DFT results

## cubic plumbous fluoride, (111)-plane biaxial strain: +3%, cell clamped out of plane
PBEsol results
remark: doubtful
static permittivity: 71.6
observed: unstrained PbF2 (fluorite, Fm-3m): static permittivity = 29 (single crystal, 298 K)

## InGaAl2N4 [P-42m], +2.25% shear strain between [110] and [001]
PBEsol results
static permittivity: 10.1

## gallium mononitride
r2SCAN+D3(BJ)-ATM results
static permittivity: 9.8
observed: static permittivity = 10 (wurtzite)

## cubic perovskite potassium metatantalate
PBEsol results
remark: doubtful
static permittivity: 265.1
observed: static permittivity = 242 (cubic perovskite)

## cubic Cs4SnS4 [P-43m], ε_biax = +1.2% in the (001) plane
PBEsol results
static permittivity: 9.5

## aluminium nitride, ε_biax = +2% in the (0001) plane
PBE results
static permittivity: 9.2
observed: unstrained AlN (wurtzite, P63mc): static permittivity = 8.5 (approximate)

## MgCdZnS3 [P3m1]
PBEsol results
static permittivity: 8.6

## wurtzite carborundum
PBEsol results
static permittivity: 10.6
observed: SiC (α, hexagonal, P63mc): static permittivity = 10.2 (at 1 MHz)

## half-Heusler LiMgAs
PBE results
static permittivity: 12.9

## orthorhombic Sc2InN3 [Immm]
PBE results
static permittivity: 50.1

## cubic double perovskite barium yttrium niobate
PBE results
static permittivity: 80.0
observed: static permittivity = 33 (at 1 MHz)

## monoclinic HfGe2Si3N8 [C2]
PBEsol results
static permittivity: 13.0

## MgZnO2 [R3m]
r²SCAN results
static permittivity: 7.1

## tetragonal lead(II) titanate, ε_biax = -0.5% in the (110) plane
PBEsol results
static permittivity: 81.1
observed: unstrained PbTiO3 (tetragonal perovskite, P4mm): static permittivity = 200 (298 K)

## double perovskite Sr2AlSbO6, uniaxial [110] strain of +0.75%
PBE results
static permittivity: 21.3

## 4H-zinc monosulfide, ε_biax = +1.2% in the (0001) plane
PBE results
static permittivity: 9.6
observed: unstrained ZnS (phase not stated): static permittivity = 8.37 (298 K, at 10 kHz)

## rhombohedral CSi13 [R3]
PBEsol results
remark: doubtful
static permittivity: 14.6

## K2BiNbO6 [Fm-3m], on the lattice of K2TaNbO6
PBEsol results
remark: doubtful
static permittivity: 24.6

## BCT-zinc monoxide
PBE results
remark: doubtful
static permittivity: 10.5
observed: ZnO (wurtzite, P63mc): static permittivity = 8.5 (averaged)

## cubic disodium molybdate, ε_biax = +2% in the (001) plane
r²SCAN results
static permittivity: 6.5
observed: unstrained Na2MoO4 (Fd-3m): static permittivity = 4.1 (ceramic, microwave, 13.394 GHz)

## monoclinic HfZrTi2O8 [P2]
PBEsol results
static permittivity: 24.3

## nitratine (nitrate of soda)
PBE results
static permittivity: 5.6
observed: static permittivity = 6.85 (292 K, at 200 kHz)

## t-hafnium(IV) oxide
PBE results
static permittivity: 136.5
observed: HfO2 (phase not stated): static permittivity = 25 (bulk value)

## In2Al3P5 [Imm2], +2% biaxial strain in the (100) plane
PBEsol results
remark: doubtful
static permittivity: 12.1